First-principles data

CH3OH adsorbed on Ni/Si-terminated NiSi(010) (axes b < a < c) by r2SCAN+rVV10//rev-vdW-DF2 (remark: the same calculation in rev-vdW-DF2 missed its lab check on binding energies) → Gibbs adsorption energy within the harmonic approximation at 200 °C and 10 Pa 0.13 eV, Gibbs adsorption energy within the harmonic approximation at 300 °C and 10 Pa 0.37 eV, Gibbs adsorption energy within the harmonic approximation at 400 °C and 10 Pa 0.60 eV
SiCl3OC(CH3)(CHC(CH3)(O))/CoSi(100) (Co/Si termination) by rev-vdW-DF2 (remark: this method missed its lab check on binding energies; a lower, chelated state may have been missed) → Gibbs adsorption energy within the harmonic approximation at 200 °C and 10 Pa -0.64 eV, Gibbs adsorption energy within the harmonic approximation at 300 °C and 10 Pa -0.32 eV, Gibbs adsorption energy within the harmonic approximation at 400 °C and 10 Pa 0.00 eV
NO on Al/Rh-terminated RhAl(110) by r2SCAN+rVV10//rev-vdW-DF2 (remark: the same calculation in rev-vdW-DF2 missed its lab check on binding energies) → Gibbs adsorption energy within the harmonic approximation at 200 °C and 10 Pa -0.45 eV, Gibbs adsorption energy within the harmonic approximation at 300 °C and 10 Pa -0.21 eV, Gibbs adsorption energy within the harmonic approximation at 400 °C and 10 Pa 0.02 eV
SiH3F surface species on a CoSi2(111) slab with silicon termination by rev-vdW-DF2 (remark: this method missed its lab check on binding energies) → Gibbs adsorption energy within the harmonic approximation at 200 °C and 10 Pa 0.79 eV, Gibbs adsorption energy within the harmonic approximation at 300 °C and 10 Pa 0.99 eV, Gibbs adsorption energy within the harmonic approximation at 400 °C and 10 Pa 1.19 eV
SiF2 surface species on C54-TiSi2(131) with Si and Ti in the outermost layer (axis lengths a < b < c) by rev-vdW-DF2 (remark: this method missed its lab check on binding energies) → Gibbs adsorption energy within the harmonic approximation at 200 °C and 10 Pa -1.18 eV, Gibbs adsorption energy within the harmonic approximation at 300 °C and 10 Pa -0.92 eV, Gibbs adsorption energy within the harmonic approximation at 400 °C and 10 Pa -0.66 eV
TaI3 adsorbed on N-terminated ε-TaN(10-11) by optB88-vdW//rev-vdW-DF2 (remark: the same calculation in rev-vdW-DF2 missed its lab check on binding energies; some starts fell apart, so it may be short-lived) → Gibbs adsorption energy within the harmonic approximation at 200 °C and 10 Pa -5.13 eV, Gibbs adsorption energy within the harmonic approximation at 300 °C and 10 Pa -4.82 eV, Gibbs adsorption energy within the harmonic approximation at 400 °C and 10 Pa -4.51 eV
C2H6 adsorbed on Si-terminated MnP-type RhSi(011) (axes b < a < c) by rev-vdW-DF2 (remark: this method missed its lab check on binding energies) → Gibbs adsorption energy within the harmonic approximation at 200 °C and 10 Pa 0.69 eV, Gibbs adsorption energy within the harmonic approximation at 300 °C and 10 Pa 0.88 eV, Gibbs adsorption energy within the harmonic approximation at 400 °C and 10 Pa 1.07 eV
SiH3OH* on mixed Ru/Si-terminated RuSi(110) (CsCl structure) by optB88-vdW//rev-vdW-DF2 (remark: the same calculation in rev-vdW-DF2 missed its lab check on binding energies) → Gibbs adsorption energy within the harmonic approximation at 200 °C and 10 Pa -0.30 eV, Gibbs adsorption energy within the harmonic approximation at 300 °C and 10 Pa -0.04 eV, Gibbs adsorption energy within the harmonic approximation at 400 °C and 10 Pa 0.21 eV
SiF(CH3)3* on Mo(110) by optB88-vdW//rev-vdW-DF2 (remark: the same calculation in rev-vdW-DF2 missed its lab check on binding energies) → Gibbs adsorption energy within the harmonic approximation at 200 °C and 10 Pa 0.52 eV, Gibbs adsorption energy within the harmonic approximation at 300 °C and 10 Pa 0.75 eV, Gibbs adsorption energy within the harmonic approximation at 400 °C and 10 Pa 0.98 eV
Al(CH3)3 on Al/Ir-terminated IrAl(110) by rev-vdW-DF2 (remark: this method missed its lab check on binding energies; a bond is so stretched that an adsorbate may be little more than its pieces; some starts fell apart, so it may be short-lived) → Gibbs adsorption energy within the harmonic approximation at 200 °C and 10 Pa -0.47 eV, Gibbs adsorption energy within the harmonic approximation at 300 °C and 10 Pa -0.20 eV, Gibbs adsorption energy within the harmonic approximation at 400 °C and 10 Pa 0.06 eV
Al(C2H5)Cl2 on Al/Co-terminated CoAl(110) by r2SCAN+rVV10//rev-vdW-DF2 (remark: the same calculation in rev-vdW-DF2 missed its lab check on binding energies; some starts fell apart, so it may be short-lived; the slab's lower magnetic state isn't used) → Gibbs adsorption energy within the harmonic approximation at 200 °C and 10 Pa -0.67 eV, Gibbs adsorption energy within the harmonic approximation at 300 °C and 10 Pa -0.40 eV, Gibbs adsorption energy within the harmonic approximation at 400 °C and 10 Pa -0.14 eV
TiI3/γ-TiAl(110) (Al-terminated) by r2SCAN+rVV10//rev-vdW-DF2 (remark: the same calculation in rev-vdW-DF2 missed its lab check on binding energies; the slab's lower magnetic state isn't used) → Gibbs adsorption energy within the harmonic approximation at 200 °C and 10 Pa -1.57 eV, Gibbs adsorption energy within the harmonic approximation at 300 °C and 10 Pa -1.29 eV, Gibbs adsorption energy within the harmonic approximation at 400 °C and 10 Pa -1.01 eV